Task: estimate the B2GP-PLYP-D3(BJ)//ωB97X-D3(BJ) result for the gas-phase dissociative ionization e⁻ + SiH3(SH) → SiH3 + SH⁺ + 2 e⁻ (remark: not checked against measurements).
Answer: thermochemical reaction threshold ΔE(0 K) 13.95 eV

Q: What does CCSD(T)//ωB97X-D3(BJ) give for AlF⁺ formation from gas-phase AlF2 (e⁻ + AlF2 → AlF⁺ + F + 2e⁻) (remark: not checked against measurements)?
A: The thermochemical reaction threshold ΔE(0 K) is 14.20 eV.

Task: estimate the CCSD(T)//ωB97X-D3(BJ) result for the gas-phase dissociative electron attachment e⁻ + Si(allyl)Me3 → Si(allyl)Me2 + CH3⁻ (remark: not checked against measurements).
Answer: thermochemical reaction threshold ΔE(0 K) 3.84 eV

Q: What does r2SCAN-D4//ωB97X-D3(BJ) give for the gas-phase dissociative ionization e⁻ + GeCl4(NMe3) → GeCl4⁺ + NMe3 + 2 e⁻ (remark: not checked against measurements)?
A: The thermochemical reaction threshold ΔE(0 K) is 11.32 eV.

Q: What does B2GP-PLYP-D3(BJ)//ωB97X-D3(BJ) give for the gas-phase dissociative ionization e⁻ + HtBu-amd → CH3C(NH)NC(CH3)3 + tBu⁺ + 2 e⁻ (parent molecule: N,N'-di-tert-butylacetamidine) (remark: this method's mean absolute error is over its lab check's limit)?
A: The thermochemical reaction threshold ΔE(0 K) is 10.04 eV.

Task: estimate the B2GP-PLYP-D3(BJ)//ωB97X-D3(BJ) result for the gas-phase dissociative electron attachment e⁻ + CF3OCF=CF2 → CF3O + C2F3⁻ (parent molecule: perfluoro(methyl vinyl ether)) (remark: not checked against measurements).
Answer: thermochemical reaction threshold ΔE(0 K) 2.42 eV

Task: estimate the B2GP-PLYP-D3(BJ)//ωB97X-D3(BJ) result for the reaction InF(OH)(g) + e⁻ → In(OH)⁺(g) + F⁻(g) + e⁻ (remark: not checked against measurements).
Answer: thermochemical reaction threshold ΔE(0 K) 8.55 eV

Task: estimate the B2GP-PLYP-D3(BJ)//ωB97X-D3(BJ) result for WF2(NH2)⁺ formation from gas-phase WF3(NH2) (e⁻ + WF3(NH2) → WF2(NH2)⁺ + F + 2e⁻) (remark: not checked against measurements; a ground state's spin is unsure).
Answer: thermochemical reaction threshold ΔE(0 K) 12.97 eV

Q: What does B2GP-PLYP-D3(BJ)//ωB97X-D3(BJ) give for the gas-phase dissociative ionization e⁻ + GeMe4 → GeMe3⁺ + CH3 + 2 e⁻ (remark: not checked against measurements)?
A: The thermochemical reaction threshold ΔE(0 K) is 9.65 eV.

Q: What does PBE0-D3(BJ)//ωB97X-D3(BJ) give for Al(PH3)⁺ formation from gas-phase AlCl(PH3) (e⁻ + AlCl(PH3) → Al(PH3)⁺ + Cl + 2e⁻) (remark: not checked against measurements)?
A: The thermochemical reaction threshold ΔE(0 K) is 10.37 eV.

Task: estimate the PBE0-D3(BJ)//ωB97X-D3(BJ) result for the gas-phase dissociative electron attachment e⁻ + Nb(O)Me2 → NbMe2⁻ + O (remark: not checked against measurements; a ground state's spin is unsure).
Answer: thermochemical reaction threshold ΔE(0 K) 6.88 eV

Q: What does r2SCAN-D4//ωB97X-D3(BJ) give for the gas-phase electron-impact dissociative ionization CaBr + e⁻ → Br⁺ + Ca + 2e⁻ (remark: not checked against measurements)?
A: The thermochemical reaction threshold ΔE(0 K) is 15.80 eV.

Q: What does ωB97M-V//ωB97X-D3(BJ) give for PF3⁻ formation from Ni(CO)3(PF3) by gas-phase DEA with loss of neutral Ni(CO)3 (remark: not checked against measurements)?
A: The thermochemical reaction threshold ΔE(0 K) is 1.44 eV.

Task: estimate the CCSD(T)//ωB97X-D3(BJ) result for the GaHF + F⁻ channel of DEA to gaseous GaHF2 (remark: not checked against measurements).
Answer: thermochemical reaction threshold ΔE(0 K) 2.20 eV

Task: estimate the ωB97M-V//ωB97X-D3(BJ) result for the ionizing collision of an electron with a free TiCl(NH2)3 molecule producing Ti(NH2)3 + Cl⁺ + 2e (remark: not checked against measurements).
Answer: thermochemical reaction threshold ΔE(0 K) 17.36 eV

Task: estimate the B2GP-PLYP-D3(BJ)//ωB97X-D3(BJ) result for the gas-phase ion-pair formation e⁻ + In(hfac) → In⁺ + hfac⁻ + e⁻ (hfac: hexafluoroacetylacetonato) (remark: not checked against measurements).
Answer: thermochemical reaction threshold ΔE(0 K) 6.06 eV

Q: What does B2GP-PLYP-D3(BJ)//ωB97X-D3(BJ) give for electron ionization of gaseous Ti(SiCl3)Cl3 with neutral loss of TiCl3 to leave SiCl3⁺ and 2 free electrons (remark: not checked against measurements)?
A: The thermochemical reaction threshold ΔE(0 K) is 9.83 eV.

Task: estimate the ωB97M-V//ωB97X-D3(BJ) result for the gas-phase dissociative ionization e⁻ + InMe(OSiMe3) → InMe + OSiMe3⁺ (rearranged) + 2 e⁻ (remark: not checked against measurements).
Answer: thermochemical reaction threshold ΔE(0 K) 8.59 eV

Q: What does PBE0-D3(BJ)//ωB97X-D3(BJ) give for the gas-phase dissociative ionization e⁻ + Ta(NtBu)H3 → TaH3 + NtBu⁺ (rearranged) + 2 e⁻ (remark: not checked against measurements)?
A: The thermochemical reaction threshold ΔE(0 K) is 12.39 eV.

Task: estimate the r2SCAN-D4//ωB97X-D3(BJ) result for the gas-phase dissociative electron attachment e⁻ + HfCp2F → HfCp2⁻ + F (remark: not checked against measurements).
Answer: thermochemical reaction threshold ΔE(0 K) 6.46 eV

Q: What does B2GP-PLYP-D3(BJ)//ωB97X-D3(BJ) give for the gas-phase dissociative electron attachment e⁻ + CuMe → Cu⁻ + CH3 (remark: not checked against measurements)?
A: The thermochemical reaction threshold ΔE(0 K) is 1.32 eV.

Q: What does r2SCAN-D4//ωB97X-D3(BJ) give for the polar dissociation of an isolated Rh(OH)2 molecule to Rh(OH)⁺ and OH⁻ by electron impact (remark: not checked against measurements; a ground state's spin is unsure)?
A: The thermochemical reaction threshold ΔE(0 K) is 10.04 eV.

Q: What does B2GP-PLYP-D3(BJ)//ωB97X-D3(BJ) give for the reaction SbH2Br(g) + e⁻ → SbH2⁺(g) + Br⁻(g) + e⁻ (remark: not checked against measurements)?
A: The thermochemical reaction threshold ΔE(0 K) is 8.04 eV.

Q: What does PBE0-D3(BJ)//ωB97X-D3(BJ) give for the gas-phase dissociative electron attachment e⁻ + TaF4(OSiMe3) → TaF4 + OSiMe3⁻ (remark: not checked against measurements)?
A: The thermochemical reaction threshold ΔE(0 K) is 2.60 eV.